First-principles data

Q: What does r²SCAN with HSE06 band edges give for the point defect Mg_Sc in cesium scandium molybdate (CsScMo2O8) (P-3m1, trigonal) (remark: further charges may be stable)?
A: The (0/−1) CTL above the VBM is 1.41 eV and the (0/−1) CTL below the CBM is 3.80 eV.

Task: estimate the PBE0 result for the V_O–Zr_Si center in low quartz (silica).
Answer: (0/−1) CTL above the VBM 7.16 eV

Q: What does DFT-HSE06 give for the point defect Li_Be in orthorhombic beryllium silicon nitride (Pna2_1, orthorhombic) (remark: further charges may be stable)?
A: The (0/−1) CTL above the VBM is 0.83 eV and the (0/−1) CTL below the CBM is 5.67 eV.

Q: What does DFT-HSE06 give for the point defect Sn_Sb in SrSbS2F (P-1, triclinic) (Wyckoff site 2i, x = 0.27, y = 0.6, z = 0.63) (remark: further charges may be stable)?
A: The (+1/−1) CTL above the VBM is 1.10 eV and the (+1/−1) CTL below the CBM is 0.95 eV.

Task: estimate the r²SCAN with HSE06 band edges result for the point defect Ge_i in beta-germanium nitride (P6_3/m, hexagonal) (remark: further charges may be stable).
Answer: (+2/+1) CTL above the VBM 2.27 eV, (+2/+1) CTL below the CBM 1.43 eV, (+1/0) CTL above the VBM 3.61 eV and (+1/0) CTL below the CBM 0.09 eV

Q: What does r²SCAN with HSE06 band edges give for the point defect Re_C in 4H-silicon carbide (P6_3mc, hexagonal) (2a position with (x, y, z) = (0, 0, 0.19)) (remark: further charges may be stable)?
A: The (0/−1) CTL above the VBM is 2.54 eV and the (0/−1) CTL below the CBM is 0.60 eV.

Q: What does DFT-r2SCAN give for Na on Ca's site next to interstitial H in CaF2 (Fm-3m)?
A: The (0/−2) CTL above the VBM is 5.59 eV.

Task: estimate the DD-RSH-CAM result for the point defect Al_i in mullite-type Al4Bi2O9 (remark: further charges may be stable).
Answer: (+3/+2) CTL above the VBM 3.73 eV, (+3/+2) CTL below the CBM 1.49 eV, (+2/+1) CTL above the VBM 3.79 eV and (+2/+1) CTL below the CBM 1.44 eV

Task: estimate the r²SCAN with HSE06 band edges result for interstitial H in CaMgGe2O6 (C2/c).
Answer: (+1/−1) CTL above the VBM 4.16 eV and (+1/−1) CTL below the CBM 1.01 eV

Task: estimate the r²SCAN with HSE06 band edges result for the point defect Te_i in BaGeTeO6 (P312, trigonal).
Answer: (+4/+3) CTL above the VBM 1.64 eV, (+4/+3) CTL below the CBM 3.39 eV, (+3/+2) CTL above the VBM 2.02 eV, (+3/+2) CTL below the CBM 3.01 eV, (+2/+1) CTL above the VBM 2.45 eV and (+2/+1) CTL below the CBM 2.58 eV

Q: What does DFT-HSE06 give for the point defect H_i in IrYF6 (R-3, rhombohedral)?
A: The (+1/−1) CTL above the VBM is 1.76 eV and the (+1/−1) CTL below the CBM is 2.74 eV.

Task: estimate the DFT-HSE06 result for the V_Hf–Ti_Hf center in ferroelectric orthorhombic hafnia (remark: Ti_Hf–v_Hf(-4) may not be converged; Ti_Hf–v_Hf(-5) may not be converged; Ti_Hf–v_Hf can rearrange into a lower defect).
Answer: (−4/−5) CTL above the VBM 4.67 eV and (−4/−5) CTL below the CBM 1.41 eV

Task: estimate the DFT-HSE06 result for the point defect Mg_Ge in olivine-type Mg2GeSe4.
Answer: (+2/0) CTL above the VBM 0.72 eV, (+2/0) CTL below the CBM 1.71 eV, (0/−2) CTL above the VBM 0.88 eV and (0/−2) CTL below the CBM 1.55 eV

Q: What does r²SCAN with HSE06 band edges give for the point defect As_Si in CuSi2P3 (Cc, monoclinic) (4a position with (x, y, z) = (0.48, 0.08, 0.5))?
A: The (+1/0) CTL above the VBM is 0.81 eV and the (+1/0) CTL below the CBM is 0.17 eV.

Task: estimate the DD-RSH-CAM result for the point defect H_i in Mo3Mg2O8 (P6_3mc, hexagonal).
Answer: (+1/0) CTL above the VBM 1.95 eV, (+1/0) CTL below the CBM 1.69 eV, (0/−1) CTL above the VBM 3.34 eV and (0/−1) CTL below the CBM 0.30 eV

Q: What does DD-RSH-CAM give for the point defect Te_i in Sb2Te2S (R-3m, rhombohedral)?
A: The (+2/0) CTL above the VBM is 0.00 eV and the (+2/0) CTL below the CBM is 0.31 eV.

Task: estimate the r²SCAN with HSE06 band edges result for F on Se's site in AgGa3As2Se2 (P-4m2).
Answer: (+1/−1) CTL above the VBM 0.47 eV and (+1/−1) CTL below the CBM 0.47 eV

Task: estimate the r²SCAN with HSE06 band edges result for the point defect Y_Ca in PdCa2O4 (Pbam, orthorhombic) (remark: further charges may be stable).
Answer: (+1/0) CTL above the VBM 1.71 eV and (+1/0) CTL below the CBM 0.72 eV

Task: estimate the DFT-HSE06 result for the point defect C_O in Te2SeO7 (Pmn2_1, orthorhombic) (2a position with (x, y, z) = (0, 0.66, 0.56)).
Answer: (+2/0) CTL above the VBM 1.98 eV, (+2/0) CTL below the CBM 2.57 eV, (0/−1) CTL above the VBM 2.34 eV, (0/−1) CTL below the CBM 2.20 eV, (−1/−2) CTL above the VBM 2.74 eV and (−1/−2) CTL below the CBM 1.81 eV

Q: What does DD-RSH-CAM give for the point defect V_O in double perovskite ScSr2SbO6 (P2_1/c, monoclinic) (site multiplicity 4, Wyckoff letter e, coordinates 0.31 0.23 0.03) (remark: further charges may be stable)?
A: The (+2/+1) CTL above the VBM is 3.71 eV, the (+2/+1) CTL below the CBM is 3.62 eV, the (+1/0) CTL above the VBM is 3.78 eV and the (+1/0) CTL below the CBM is 3.55 eV.

Task: estimate the DFT-HSE06 result for interstitial In in SrIn2Se4 (Fddd).
Answer: (+3/+1) CTL above the VBM 0.45 eV and (+3/+1) CTL below the CBM 2.10 eV

Q: What does r²SCAN+rVV10 with HSE06 band edges give for the point defect Te_Bi in bismuth telluride (Bi2Te3) (C2/m, monoclinic) (Wyckoff site 4i, x = 0.23, y = 0, z = 0.69)?
A: The (+1/0) CTL above the VBM is 0.54 eV and the (+1/0) CTL below the CBM is 0.00 eV.

Q: What does DFT-HSE06 give for the point defect C_P in AsP (C2/m, monoclinic)?
A: The (+1/0) CTL above the VBM is 0.22 eV and the (+1/0) CTL below the CBM is 0.04 eV.

Task: estimate the DFT-HSE06 result for Mg vacancy in ilmenite-type MgSnO3 (R-3).
Answer: (−1/−2) CTL above the VBM 1.65 eV and (−1/−2) CTL below the CBM 2.86 eV

Q: What does DFT-HSE06 give for the point defect V_Ti in ordered Hf0.5Ti0.5O2 (P2/c, monoclinic)?
A: The (+4/+3) CTL above the VBM is 0.98 eV, the (+4/+3) CTL below the CBM is 3.84 eV, the (0/−4) CTL above the VBM is 2.21 eV and the (0/−4) CTL below the CBM is 2.62 eV.

Q: What does r²SCAN+rVV10 with HSE06 band edges give for the point defect V_Cl in C8H13CdCl2N5O4 (P-1, triclinic) (Wyckoff site 2i, x = 0.49, y = 0.65, z = 0.1)?
A: The (+1/−1) CTL above the VBM is 2.91 eV and the (+1/−1) CTL below the CBM is 1.54 eV.

Task: estimate the r²SCAN with HSE06 band edges result for Cd vacancy in Mg2CdZnS4 (I-42m).
Answer: (−1/−2) CTL above the VBM 1.91 eV and (−1/−2) CTL below the CBM 1.55 eV

Task: estimate the DFT-r2SCAN result for the Y_Hf–Al_Si center in zircon-type hafnium silicate.
Answer: (−1/−2) CTL above the VBM 0.53 eV

Task: estimate the DFT-HSE06 result for the point defect Li_Zn in Zn3Te2Se (Cc, monoclinic) (4a position with (x, y, z) = (0, 0.08, 0)).
Answer: (0/−1) CTL above the VBM 0.06 eV and (0/−1) CTL below the CBM 2.17 eV

Q: What does DFT-HSE06 give for Tb on Ca's site in Sr3CaO4 (Cmmm) (remark: 4f levels left out)?
A: The (+1/0) CTL above the VBM is 4.79 eV and the (+1/0) CTL below the CBM is 0.02 eV.

Q: What does DFT-HSE06 give for the point defect O_i in Ga2Si2O7 (P2_1/c, monoclinic)?
A: The (+2/+1) CTL above the VBM is 0.76 eV, the (+2/+1) CTL below the CBM is 5.07 eV, the (+1/0) CTL above the VBM is 1.37 eV, the (+1/0) CTL below the CBM is 4.46 eV, the (0/−2) CTL above the VBM is 3.11 eV and the (0/−2) CTL below the CBM is 2.72 eV.

Q: What does r²SCAN+rVV10 with HSE06 band edges give for the point defect Fe_Sc in ScBiS3 (P2_1/m, monoclinic)?
A: The (+1/0) CTL above the VBM is 0.12 eV, the (+1/0) CTL below the CBM is 1.70 eV, the (0/−1) CTL above the VBM is 0.91 eV and the (0/−1) CTL below the CBM is 0.90 eV.